DFT results

Cu2MgSiTe3Se (Cm), (010) surface | DFT-r2SCAN (remark: on (010), next to Cu, Mg and Te) | energy of H2's fragments side by side in r2SCAN 0.22 eV
tricalcium disilicate (No. 14) | r²SCAN+rVV10 | bulk modulus 97 GPa
TiGeO4 (No. 65) | r²SCAN+rVV10 | volume 9.8 Å³ per atom
Sc5GeSe5 (C2/m), (010) surface | the study of adsorption in BEEF-vdW (on RPBE's structures) | spread of the adsorption energy of O over BEEF-vdW's ensemble 0.29 eV